Computed values

DFT-LDA gives gallium bromide (GaBr2) [Cm, No. 8] a hole effective mass mh* harmonically averaged over directions of 0.668 m_e. GAM gives LiNbRuPb [F-43m] a hole effective mass mh* harmonically averaged over directions of 0.669 m_e, a G_VRH of 61.70 GPa, a Young's modulus (Voigt–Reuss–Hill average) of 159.4 GPa, an elastic constant C11 of 191.2 GPa and an elastic constant C12 of 95.87 GPa. DFT (PBEsol) predicts that lutetium tantalum selenide (LuTaSe4) [P2/c, No. 13] (+5.4% shear, axes [001] and [010]) has a hole effective mass mh* harmonically averaged over directions of 0.339 m_e, a strain energy of 4.489 meV per atom and a shearing stress of 1.189 GPa. GFN1-xTB (tight binding) predicts that WSSe [Pm, No. 6] (uniaxial [001] strain of +2.25%) (remark: doubtful: it relaxed to a cell whose proportions differ from the given one's by over 8%) has a hole effective mass mh* harmonically averaged over directions of 1.112 m_e, a strain energy of 1.986 meV per atom and an applied uniaxial stress (σ > 0 for tension) of 1.486 GPa. MS-PBEl gives SbVO4 [I41/a, No. 88] a hole effective mass mh* harmonically averaged over directions of 0.824 m_e and a 50th-percentile optical transition energy of 4.160 eV. DFT-LDA gives Ba6K3SbP2O3 [C2/m, No. 12] a hole effective mass mh* harmonically averaged over directions of 0.222 m_e. r2SCAN meta-GGA predicts that ordered MgSe0.125Te0.875 [Fmm2, No. 42] (+1.5% (100) biaxial strain, out-of-plane dimension fixed) has a hole effective mass mh* harmonically averaged over directions of 0.750 m_e, a strain energy of 3.984 meV per atom and a ⟨σ∥⟩ (tension positive) of 1.277 GPa. AM05 gives YSeO3F [P-1] a hole effective mass mh* harmonically averaged over directions of 2.055 m_e. rev-vdW-DF2 gives Sn2HfS5Se [Cm, No. 8] (external pressure of 0.5 GPa) (remark: doubtful) a hole effective mass mh* harmonically averaged over directions of 0.403 m_e. DFT (PBEsol) predicts that LiCd2GaS4 [I-4] has a hole effective mass mh* harmonically averaged over directions of 0.477 m_e, a G_VRH of 19.95 GPa, a Young's modulus (Voigt–Reuss–Hill average) of 53.18 GPa, an elastic constant C11 of 69.79 GPa and an elastic constant C12 of 47.32 GPa. DFT (PBEsol) predicts that CaBaPBr [R-3m, No. 166] (remark: doubtful) has a hole effective mass mh* harmonically averaged over directions of 5.096 m_e. DFT (PBEsol) predicts that Na3TeF [Pm-3m, No. 221] has a hole effective mass mh* harmonically averaged over directions of 0.779 m_e. vdW-DF3-opt1 predicts that CI2Se4 [Pna21, No. 33] (external pressure of 6 GPa) has a hole effective mass mh* harmonically averaged over directions of 1.607 m_e. Measurements on ZnSe (phase not stated) find a hole mass of 0.6 m_e (300 K, zincblende and wurtzite not distinguished). SOGGA11 gives ZnSe [R3m] a hole effective mass mh* harmonically averaged over directions of 0.310 m_e. r2SCAN meta-GGA predicts that In2CS [I-42d] (+1.5% uniaxial strain along [110]) has a hole effective mass mh* harmonically averaged over directions of 0.213 m_e, a 50th-percentile optical transition energy of 4.985 eV, a strain energy of 1.408 meV per atom and an applied uniaxial stress (σ > 0 for tension) of 1.492 GPa. r2SCAN+D4 gives H3PO4 [Cm, No. 8] (external pressure of 1 GPa) (remark: doubtful) a hole effective mass mh* harmonically averaged over directions of 2.850 m_e. HLE16 gives C18H16O4S2 [P21/c, No. 14] (external pressure of 2 GPa) (remark: doubtful) a hole effective mass mh* harmonically averaged over directions of 4.736 m_e. mTASK gives magnesium yttrium oxide (Mg2Y2O5) [P63/mmc, No. 194] (using the Mg2Sc2O5 cell parameters) (remark: doubtful) a hole effective mass mh* harmonically averaged over directions of 1.448 m_e. r2SCAN+rVV10 predicts that C10H3Br2Cl2IN2 [P1, No. 1] (external pressure of 1 GPa) has a hole effective mass mh* harmonically averaged over directions of 5.753 m_e. DFT (PBEsol) predicts that rubidium potassium gold antimonide (Rb2KAu3Sb2) [R-3m, No. 166] has a hole effective mass mh* harmonically averaged over directions of 0.460 m_e. revTPSS predicts that cesium lanthanum yttrium oxide (Cs2LaYO4) [P2/m, No. 10] has a hole effective mass mh* harmonically averaged over directions of 1.065 m_e and a 50th-percentile optical transition energy of 8.570 eV. r2SCAN+D3(BJ) predicts that Mg2V2O7 [P-1] (+3% biaxial strain in the (001) plane) (remark: doubtful) has a hole effective mass mh* harmonically averaged over directions of 2.495 m_e. r2SCAN meta-GGA predicts that ordered Ba0.5Ca0.5TiO3 [Amm2, No. 38] has a hole effective mass mh* harmonically averaged over directions of 1.309 m_e. r2SCAN meta-GGA gives normal spinel SnMg2O4 a hole effective mass mh* harmonically averaged over directions of 0.834 m_e. DFT (PBEsol) gives InPO4 [P6222, No. 180] (remark: doubtful) a hole effective mass mh* harmonically averaged over directions of 3.684 m_e. DFT (PBEsol) gives rubidium barium zinc sulfide (Rb2BaZn2S4) [P-1, No. 2] (P-1 configuration, 50% heteroatomic pairs) (remark: doubtful) a hole effective mass mh* harmonically averaged over directions of 0.766 m_e. DFT (PBEsol) predicts that ordered Ba0.5Ca0.5Mg2As2 [Cmme, No. 67] (remark: doubtful: the gap is so narrow that the bands may be inverted) has a hole effective mass mh* harmonically averaged over directions of 0.396 m_e. DFT (PBEsol) predicts that AgAsF4 [Pmn21] (remark: doubtful) has a hole effective mass mh* harmonically averaged over directions of 4.360 m_e. GLLB-SC gives SiSn [P3m1] (-2.25% biaxial strain in the (0001) plane) a hole effective mass mh* harmonically averaged over directions of 0.153 m_e. MS1 gives Kr [Fm-3m, No. 225] (remark: doubtful) a hole effective mass mh* harmonically averaged over directions of 2.916 m_e. r2SCAN meta-GGA predicts that Bi3SbO2S4 [Cm, No. 8] (external pressure of 6 GPa) (remark: doubtful) has a hole effective mass mh* harmonically averaged over directions of 0.927 m_e. HSE06 hybrid DFT gives CsNaVF2Br4 [I-4m2] a hole effective mass mh* harmonically averaged over directions of 1.257 m_e and a highest spin moment of any atom of 1.005 μ_B.